Calculated properties

| compound | symmetry | case | functional | work function [eV] |
|---|---|---|---|---|
| ZnNi6Fe3(100) slab | P21/m, #11 | - | r²SCAN | 4.2 |
| SrPd2Si2 | I4/mmm | (112) surface | r²SCAN | 3.7 |
| Pt2PbO6(0001) slab | P-31m, #162 | - | r²SCAN | 5.5 |
| Sc6N5(131) slab | C2/m, #12 | - | r2SCAN+rVV10 | 2.6 |
| Ir4Ni5(100) slab | I4/mmm, #139 | - | r²SCAN | 4.6 |
| CrB-type scandium monosilicide(010) slab | - | - | r²SCAN | 2.6 |
| Sc4Te2Se3(31-2) slab | C2/m, #12 | - | r²SCAN | 3.8 |
| Pt2Ca2Ge(110) slab | C2/c, #15 | - | r²SCAN | 2.4 |
| Ru2TaSc(211) slab | Fm-3m, #225 | - | r2SCAN+rVV10 | 3.7 |
| Al2RhLi(331) slab | Fm-3m, #225 | - | r²SCAN | 4.0 |
| Ca2LaGeN | P4/mmm | (101) surface | r²SCAN | 1.8 |
| Rb4Cs2O(001) slab | I4/mmm, #139 | - | r²SCAN | 1.9 |
| Al4Ba(100) slab | I4/mmm, #139 | - | GGA-PBEsol | 3.5 |
| InSn2Bi | Pmmn | (102) surface | RPBE | 3.8 |
| FeRu | Pm-3m | (221) surface | r²SCAN | 4.4 |
| NiV6Si(201) slab | Pm-3, #200 | - | r²SCAN | 4.3 |